Calculated properties

With PET-OMat-S (machine-learned potential), we obtain for AgLaCaTe3 (P21/m, No. 11) a shear modulus (Hill average) of 18.60 GPa, a Young's modulus (Hill average) of 47.53 GPa, a Poisson's ratio (Hill average) of 0.278, a longitudinal speed of sound in a polycrystal of 3.229 km/s, a transverse speed of sound in a polycrystal of 1.791 km/s and an elastic Debye temperature of 187.2 K.
With PET-OMat-S (machine-learned potential), we obtain for Ir3La2Ge (R-3m, No. 166) a shear modulus (Hill average) of 37.20 GPa, a Young's modulus (Hill average) of 102.9 GPa, an elastic constant C11 of 235.2 GPa, an elastic constant C12 of 85.90 GPa, an elastic constant C13 of 108.1 GPa and an elastic constant C33 of 241.4 GPa.